First-principles data

crystal & space group & system & functional & V/N [Å³ per atom] \\
\hline
V$_{2}$Nb$_{2}$BaO$_{11}$ & No. 166 & - & PET-OMat-S+D3(BJ) (machine-learned potential) & 16 \\
MgSn2O5 & Cmcm & +2% uniaxial strain along [010] & MACE-MPA-0+D3(BJ) (machine-learned potential) & 13 \\